{"formula": "LaYCu₂S₄", "sg": "P-3m1", "xc": "r2SCANh", "theoretical energy band gap [eV]": 2.9}
{"formula": "Co7In", "sg": "Fm-3m", "case": "on the lattice of Rh7In", "xc": "PBEsol", "remark": "without LO-TO splitting", "highest-frequency Γ mode without LO–TO splitting [cm^-1]": 203}
{"formula": "Hf₃TiCN₃", "sg": "Pmmm", "xc": "HSE06", "remark": "without LO-TO splitting", "highest-frequency Γ mode without LO–TO splitting [cm^-1]": 660}
{"formula": "Ba2SnO4", "sg": "Pbam", "case": "on the lattice of Ba2PtO4", "xc": "HSE06", "remark": "without LO-TO splitting", "highest-frequency Γ mode without LO–TO splitting [cm^-1]": 610}
{"formula": "chalcopyrite cadmium tin arsenide", "sg": "I-42d", "case": "+3% uniaxial strain parallel to [110]", "xc": "PBEsol", "remark": "without LO-TO splitting", "highest-frequency Γ mode without LO–TO splitting [cm^-1]": 219}
{"formula": "Ti₃Cu₂Pd", "sg": "P4/mmm", "xc": "PBEsol", "ρ0 × λ (∥ c) [10⁻¹⁶ Ω m²]": 8.347}
{"formula": "AgAlTe2", "sg": "P3m1", "xc": "r2SCAN+D3(BJ)", "remark": "doubtful: the gap is so narrow that the bands may be inverted", "hole effective mass (harmonic mean over directions) [m0]": 0.357}
{"formula": "Lu₂Se₃ (lutetium(III) selenide)", "sg": "C2/m", "xc": "PBEsol", "VRH shear modulus G [GPa]": 32.88, "aggregate Young's modulus Y (VRH) [GPa]": 79.99, "polycrystalline Poisson's ratio ν (Hill average)": 0.216, "aggregate compressional wave velocity VP [km/s]": 3.483, "polycrystalline shear wave velocity [km/s]": 2.095}
{"formula": "Na₂Ga₂S₂TeSe", "sg": "Pm", "case": "keeping the In₂Ga₂S₂TeSe lattice", "xc": "PBEsol", "theoretical energy band gap [eV]": 0.7}
{"formula": "FeCo₂AlC", "sg": "P4/mmm", "case": "biaxially strained by +2% in the (100) plane", "xc": "revTPSS", "average DOS within approximately ±0.2 eV of the Fermi level [states/eV per atom]": 0.566, "spin polarisation in the vicinity of the Fermi level [%]": 7.18, "highest spin moment of any atom [μB]": 0.717}
{"formula": "Al₄NAs₃", "sg": "Amm2", "case": "biaxially strained by +0.5% in the (001) plane", "xc": "r2SCAN", "E_strained − E_unstrained [meV atom⁻¹]": 0.356, "mean in-plane stress σ∥ (positive = tensile) [GPa]": 0.591}
{"formula": "Pt5Al", "sg": "Cmmm", "xc": "PET-OMAD-S (machine-learned potential)", "VRH shear modulus G [GPa]": 74.88, "aggregate Young's modulus Y (VRH) [GPa]": 204.0, "polycrystalline Poisson's ratio ν (Hill average)": 0.362, "aggregate compressional wave velocity VP [km/s]": 4.286, "polycrystalline shear wave velocity [km/s]": 1.992, "Debye temperature ΘD from the average sound velocity [K]": 272.6}
{"formula": "Mg4IrAgSn2", "sg": "P-6m2", "xc": "r2SCAN", "theoretical energy band gap [eV]": 0.0}
{"formula": "CdZn3Se2Te2", "sg": "R3m", "xc": "PET-OMat-S (machine-learned potential)", "V/N [Å^3/atom]": 28}
{"formula": "CaB2HfO6", "sg": "R-3c", "xc": "MACE-MPA-0 (machine-learned potential)", "V/N [Å^3/atom]": 12}
{"formula": "Zr2Zn3Ga", "sg": "Pmm2", "xc": "SevenNet-0 (machine-learned potential)", "VRH shear modulus G [GPa]": 24.85, "aggregate Young's modulus Y (VRH) [GPa]": 69.14, "polycrystalline Poisson's ratio ν (Hill average)": 0.391, "aggregate compressional wave velocity VP [km/s]": 4.436, "polycrystalline shear wave velocity [km/s]": 1.875, "Debye temperature ΘD from the average sound velocity [K]": 242.8}